Simulation summary

Within PBE+SOC, a sheet of SnSb$_2$Te$_4$ (in-plane strain: -0.8%, biaxial) is found to have an ionization potential of 4.78 eV.
A sheet of CdMnCl4 was studied in r²SCAN, where its ionization potential equals 6.91 eV.
A sheet of ordered HfS$_{0.5}$Se$_{1.5}$ was studied in HSE06, where its ionization potential equals 6.02 eV.
A sheet of Bi$_2$CdSe$_4$ (at the lattice parameters of PbBi$_2$Se$_4$) was studied in PBEsol, where its ionization potential equals 5.80 eV.
Within vdW-DF-cx, a sheet of PbFI (in-plane strain: -1.5%, biaxial) is found to have an ionization potential of 6.42 eV.
A sheet of GaAl$_2$In$_3$Se$_6$ was studied in r²SCAN (remark: doubtful), where its ionization potential equals 6.49 eV.
A sheet of SnSe was studied in PBE, where its ionization potential equals 4.24 eV.
Within HSE06@PBE, a sheet of In4SSe2Te3 (on the lattice of Sb4SSe2Te3) (remark: doubtful) is found to have an ionization potential of 4.61 eV.
Within LDA, a sheet of HfS2 is found to have an ionization potential of 6.40 eV.
Within HSE06@PBE, a sheet of BiSb$_5$Te$_9$ (uniaxial strain ε$_{xx}$ = +0.5%, x ∥ shortest lattice vector) is found to have an ionization potential of 5.27 eV.
Within HSE06+D3(BJ)-ATM, a sheet of InS (+0.8% uniaxial strain in its plane, at right angles to a shortest lattice vector) is found to have an ionization potential of 6.97 eV.
A sheet of AgP$_2$BiSe$_6$ (in-plane strain: +1.5%, biaxial) was studied in PW91, where its ionization potential equals 5.71 eV.